Q: What does r2SCAN+rVV10 give for polar orthorhombic (Pca21) HfO2 with Y on 6.25% of the cation sites, compensating vacancies on 1.56% of the O sites and uncompensated vacancies on 3.12% of the O sites (stress-free, one quasi-random Hf30Y2O61 cell, single domain, axis 1 the long one and 3 along the polarization as counted from fluorite) (remark: not checked against measurements; an electronic state is unsure)?
A: The elastic constant C11 is 379 GPa, the elastic constant C22 is 381 GPa, the elastic constant C33 is 365 GPa, the elastic constant C23 is 126 GPa, the elastic constant C13 is 117 GPa and the elastic constant C12 is 154 GPa.

Q: What does a mean-field microkinetic model on r2SCAN+rVV10//rev-vdW-DF2 (worse than guessing on published processes) give for Mo-on-Mo(321) thermal ALD with bis(η5-cyclopentadienyl)dihydridomolybdenum dosed before N2H4 in each cycle (doses: 10 Pa for 2 s then 100 Pa for 10 s, with 5 s purges) (remark: this model missed its lab check; every site acts as a step edge in the model; the precursor already loosens a ligand as it lands; the model has no sink for the precursor's carbon, so any that stays limits growth; saturation is unsure, as dense layers rebuild the surface; no growth of Mo, with solid C favoured; that may be false, as this functional puts deposition too far uphill)?
A: The net number of Mo atoms deposited per unit area per cycle at 100 °C is 0.00 atoms/nm², the net number of Mo atoms deposited per unit area per cycle at 200 °C is 0.00 atoms/nm² and the net number of Mo atoms deposited per unit area per cycle at 300 °C is 0.00 atoms/nm².

Q: What does DD-PBE0 give for oxygen interstitial in a-Ga2O3 (at a site where it rests at charge 0 as a peroxide ion, with O bonded to Ga at 1.92 Å, Ga at 2.08 Å, and O bonded to Ga at 1.89 Å, Ga at 2.10 Å) (remark: a learned potential made the glass; not checked against measurements, and a related check on crystals missed; a single hole may be bound too weakly; one site in one model; includes a lasting rearrangement of the glass)?
A: The trap depth Ec − Et (2-/-) is 2.47 eV and the trap level Et − Ev (2-/-) is 2.51 eV.

Task: estimate the r2SCAN+rVV10 result for the reaction SiH2Cl2(g) → SiH2Cl* + Cl* (dissociative adsorption; the two halves go to facing atoms of two dimer rows) at whichever two nearby dimer atoms give the lowest path (bare Si and bare Si) on 2×1-reconstructed clean Si(001) surface at +3.0% biaxial in-plane strain (2.51 nm² cell) (remark: this method missed its lab check on barriers; a bare dimer is flat rather than buckled in some state; a barrierless path may exist; on this stretched face a flat dimer may be lower; the surface has already gained unpaired spins).
Answer: activation barrier from the adsorbed state 0.02 eV and overall energy barrier (largest rise from any state to a later one) 0.02 eV

Task: estimate the r2SCAN+rVV10 result for the reaction 1/2 I2(g) → I(surface) on initially bare NiSi(010) surface (Pnma, shortest axis b) at an adsorbed I coverage of 0.9 nm⁻² (1.13 nm² cell) (remark: not checked against measurements; the starting surface has a lower form).
Answer: average ΔE of reaction over the coverage range from zero to the present coverage -1.82 eV

Task: estimate the r2SCAN-D4//PBE0-D3(BJ) result for the gas-phase reaction [AgMe]2 → 2 AgMe (remark: not checked against measurements).
Answer: enthalpy of dissociation at 298 K 85.6 kJ mol⁻¹

Q: What does HSE06 give for interstitial Cl in α-AlF3 [R-3c] (remark: a lower state may be missing; the carriers may be the host's own; a charge may not be stable; the guest may have taken a host atom's site; this method missed its lab check)?
A: The most positive thermodynamically stable charge state is 3 e.

Task: estimate the rev-vdW-DF2 result for CHOH/Al3Ta(110) (Al-terminated).
Answer: Bader charge on the adsorbate (net) -1.48 e, work function change upon adsorption at one adsorbate per 1.4 nm² -0.11 eV and highest harmonic wavenumber of the adsorbate 3464 cm-1

Task: estimate the ωB97M-V//ωB97X-D3(BJ) result for gaseous SiH(C2H4) (name: (ethylene)hydridosilicon) (remark: not checked against measurements).
Answer: adiabatic IP (cation undergoes rearrangement) 6.52 eV

Task: estimate the harmonic transition-state theory on rev-vdW-DF2 result for the dissociation of adsorbed O3 into adsorbed O2 and O on Ru(0001) with 1.3 preadsorbed Cp ligands per nm² (1.59 nm² cell) (remark: this method missed its lab check on clean surfaces' barriers; an adsorbed state may be short-lived; it may split as it lands; no saddle, as the path falls straight to the products; may be too fast, as any rise to the separated fragments isn't counted; a reactant or product has no intact minimum; further bonds break past the saddle).
Answer: 300 °C reverse rate constant per site at unit coverages, log10(k/s⁻¹) -14.7

Q: What does PBEsol on rescaled r2SCAN geometries give for a freestanding 0.73-nm-thick (111)-oriented thin film of W [Im-3m] (8 atomic layers, 300 K, current along [1-21]) (remark: not checked against measurements; functionals differ widely on its moments)?
A: The ballistic Landauer conductance per width is 7.10 G₀/nm, the ballistic Landauer conductance per cross-sectional area G/A is 0.755 ×10¹⁵ S/m², the ballistic conductance per unit area relative to bulk is 0.800 and the fraction of bulk conductivity at the same constant scattering time is 0.236.

Task: estimate the r2SCAN on r2SCAN+rVV10 geometries result for a Br atom (bonded to Si of the surface) of reacted HBr (split into Br (on Si) and H (on N)) on pristine (0001) facet of β-phase Si3N4 (coverage 0.67 per nm²) (remark: the surface is metastable, as it has a lower form; other products may be lower).
Answer: ground-state Bader charge of Br -0.69 e, final-state partial charge on Br from Bader analysis, including the charge of the core hole 0.07 e and core-hole-induced increase in the adsorbate's Bader electron count (overestimates CT) 0.25

Task: estimate the r2SCAN ΔSCF on r2SCAN+rVV10 geometries result for a C atom (in CH3Al; bonded to 3 H and Al) of reacted AlMe3 (split into CH3Al (on Co and Si) and 2 × CH3 (on Si)) on bare CoSi2(111), ending in a Si-Co-Si trilayer (coverage 0.91 per nm²) (remark: its lab check passed, but had no case like this; other products may be lower).
Answer: C 1s XPS peak position on a Fermi-referenced binding-energy scale calibrated with one measured line 283.04 eV

Task: estimate the DD-PBE0 on HSE06 geometries result for an oxygen–zirconium divacancy (V_O–V_Zr) in baddeleyite (ZrO2) (charge -1, spin 1/2, on the O site with 3 Zr at a mean 2.09 Å, about C1 symmetry, nucleus: O with 4 Zr at 2.16 to 2.29 Å, 2.76 Å from the atom with the most spin) (remark: this charge is never the stable one).
Answer: isotropic part of the ¹⁷O hyperfine tensor -5.66 MHz, A_dip(¹⁷O) (A∥ = A_iso + 2A_dip) -3.68 MHz, ¹⁷O CQ -0.81 MHz and spin density integrated over the atom's Voronoi cell 0.019 electrons

Task: estimate the HSE06 result for a hydrogen–hydrogen defect pair (H_i–H_i) in low quartz (SiO2) (charge -1, spin 1/2, about C2 symmetry) (remark: this charge is never the stable one).
Answer: total spin population on the H atoms 0.80 electrons, total spin population on the O atoms 0.14 electrons and total spin population on the Si atoms 0.06 electrons

Task: estimate the r2SCAN+rVV10 result for the reaction Sn* + 4 F* + 3 Sn(acac)2(g) → Sn vacancy + SnF(acac)3(g) + 3 SnF(acac)(g) at a top Sn atom (originally bonded to 5 O and 1 F) on fluorinated rutile SnO2 (110) facet with 9.3 × 10¹⁴ F atoms/cm² (1.29 nm² cell) (remark: this method missed its lab check on which materials etch; sensitive to the slab's thickness).
Answer: overall reaction energy, normalised to the number of atoms removed 4.91 eV

Task: estimate the PBEsol result for a rutile (001) TiO2/SiO2 SL (3 and 1 cation planes in turn, stress-free, space group Amm2, the ideal rutile cell's axes a ≤ b) (remark: not checked against measurements; undoped rutile TiO2 comes out much too soft).
Answer: average a-axis polar displacement of titanium atoms 0.095 angstrom, polar displacement parallel to b averaged over titanium sites 0.095 angstrom and mean polar displacement Δ_Ti along c 0.000 angstrom

Q: What does optB88-vdW//r2SCAN+rVV10 give for the reaction HfCl4 → HfCl3* + Cl* at a full inhibitor layer of aniline (bound by aniline + OH* → C6H6N* + H2O; 4.3 per nm²) on amorphous InGaZnO4 with 6.9 OH per nm² (1.16 nm² cell) (remark: not checked against measurements; an unconfirmed saddle; one patch of a glass that a learned potential made; the slab has a lower form)?
A: The transition-state level, with the zero of energy at the separated reactants is 0.94 eV, the Ea from the adsorbed state is 1.61 eV and the ETS(inhibited) − ETS(uninhibited), each at its best site is 2.64 eV.

Q: What does LDA give for Pca2₁ HfO2 with 3.12% Mg on cation sites, compensated by vacancies on 1.56% of O sites ((001) film at +1% biaxial strain, one quasi-random Hf31MgO63 cell, uniform polarization reversal with the polar and spacer layers swapping roles) (remark: the same calculation in r2SCAN+rVV10 missed its lab check; real films switch at far lower fields)?
A: The intrinsic coercive field from the maximum slope of the switching path, forward is 27.0 MV/cm and the intrinsic coercive field from max. dE/dP along the path, backward switching is 29.7 MV/cm.

Task: estimate the LDA result for polar orthorhombic ZrO2 (space group Pca2_1) with 12.5% of the cations replaced by Sc and 12.5% by Ta (stress-free, one quasi-random Zr24Sc4Ta4O64 cell, uniform polarization reversal through the tetragonal structure) (remark: not checked against measurements).
Answer: polarization reversal barrier 49.6 meV per formula unit, energy of the switched state referenced to the as-built state, dopants staying on the same sites -0.5 meV per formula unit and ½ΔP on switching, c-axis component 57.3 μC cm⁻²

Q: What does PBE0-D3(BJ)//ωB97X-D3(BJ) give for gaseous Si(NHMe)⁻ (triplet, anion of: (methylamido)silicon) (remark: a ground state's spin is unsure; the ion is at best metastable)?
A: The triplet-to-singlet electronic energy change is 0.05 eV.

Q: What does r2SCAN give for a Ga atom (bonded to 4 O; 3.16 Å from the defect) at interstitial H (charge +1; as a hydroxyl; nearest metals Ga at 2.3 Å, Zn at 2.6 Å, Ga at 2.9 Å, In at 3.1 Å and Ga at 3.2 Å) in amorphous In-Ga-Zn oxide (In:Ga:Zn = 2:2:1) (remark: such values missed their lab check; a learned potential made the glass; includes a lasting rearrangement of the glass)?
A: The ⁷¹Ga NMR quadrupolar coupling parameter C_Q is 19.9 MHz and the EFG asymmetry parameter η is 0.36.

Q: What does r2SCAN give for B migration by the interstitial mechanism in TiAl [P4/mmm] (at the highest saddle for diffusion in three dimensions, B next to 3 Al and 3 Ti) (remark: run without spin, though r2SCAN would give the crystal moments)?
A: The minimum B-Al distance is 1.95 angstrom, the minimum B-Ti distance is 1.99 angstrom, the B offset from the nearest ideal Al position is 1.38 angstrom and the jump length of B is 2.83 angstrom.

Task: estimate the r2SCAN-D4//ωB97X-D3(BJ) result for the reactant complex for gas-phase oxidative addition of SiH2Cl2 to Pt(CH3)2 to give PtH(SiHCl2)(CH3)2 (singlet) (remark: not checked against measurements).
Answer: relative enthalpy at 298 K (vs. separated reactants) -85.6 kJ mol⁻¹

Q: What does LDA give for Zn/Ti co-substituted wurtzite GaN with cation-site fractions of 12.5% Zn and 12.5% Ti (stress-free, one quasi-random Ga36Zn6Ti6N48 cell) (remark: not checked against measurements)?
A: The thickness coupling coefficient kt² is 2.7 %.

Q: What does harmonic transition-state theory on optB88-vdW//rev-vdW-DF2 give for scission of CH3NC(CH2)NCH3* into CH3NC(CH2)NCH2* and H* on Si-terminated MnP-type RhSi(011) (cell axes ordered b < a < c) (remark: the same calculation in rev-vdW-DF2 missed its lab check on barriers)?
A: The base-10 logarithm of the forward reaction rate constant in s⁻¹ at 200 °C is 2.5, the base-10 logarithm of the forward reaction rate constant in s⁻¹ at 300 °C is 4.2, the base-10 logarithm of the forward reaction rate constant in s⁻¹ at 400 °C is 5.4 and the 300 °C reverse rate constant per site at unit coverages, log10(k/s⁻¹) is 9.2.

Q: What does r2SCAN-D4//ωB97X-D3(BJ) give for gaseous Rh(CO)2(NO) (name: dicarbonyl(nitrosyl)rhodium) (remark: not checked against measurements)?
A: The vertical ionization energy is 8.90 eV, the adiabatic ionization energy (AIE) is 8.43 eV, the vertical electron affinity EA_v is 1.75 eV, the electron affinity (adiabatic) is 2.10 eV and the anion VDE is 2.27 eV.

Q: What does LDA give for tetragonal (P42/nmc) Hf0.5Zr0.5O2 with La on 6.25% of the cation sites and compensating vacancies on 1.56% of the O sites (clamped to the polar phase's (001) plane at -1% biaxial strain, in its own lowest orientation, one quasi-random Hf15Zr15La2O63 cell) (remark: the same calculation in r2SCAN+rVV10 missed its lab check)?
A: The average clamped static dielectric constant is 46.6, the static κ normal to the film at fixed strain, in-plane fourfold axis is 57.2, the smallest principal component of the clamped static dielectric tensor is 22.1, the ε2^S (static, ε1^S ≤ ε2^S ≤ ε3^S, principal values) is 54.3 and the maximum principal value of the clamped static dielectric tensor (constant strain) is 63.5.

Task: estimate the binary-encounter-Bethe (BEB) theory on Hartree-Fock orbitals with an ωB97M-V threshold result for gaseous CF3OO (name: trifluoromethylperoxyl radical) (remark: not checked against measurements).
Answer: ionization rate constant Kiz for Maxwellian electrons at Te = 2 eV 1.3e-17 m³/s, ionization rate constant Kiz for Maxwellian electrons at Te = 3 eV 1.9e-16 m³/s, ionization rate constant Kiz for Maxwellian electrons at Te = 5 eV 2.3e-15 m³/s and ionization rate constant Kiz for Maxwellian electrons at Te = 10 eV 2.1e-14 m³/s

Task: estimate the CCSD(T)//ωB97X-D3(BJ) result for the gas-phase dissociative ionization e⁻ + InMe(OH)2 → InMe(OH) + OH⁺ + 2 e⁻ (remark: not checked against measurements).
Answer: minimum energy thermochemically required for the reaction at 0 K 16.73 eV

Task: estimate the B2GP-PLYP-D3(BJ)//ωB97X-D3(BJ) result for gaseous AlMe(nBu) (name: butyl(methyl)aluminium).
Answer: adiabatic ionization energy (AIE) 5.62 eV

Task: estimate the r2SCAN+rVV10 result for Ca/Ta co-substituted wurtzite AlN with cation-site fractions of 4.17% Ca and 2.08% Ta (stress-free, one quasi-random Al45Ca2TaN48 cell, uniform polarization reversal through the layered hexagonal structure).
Answer: mean distance moved by the anions relative to the cations 1.172 angstrom and mean effective charge of an anion over its switching displacement -2.98 e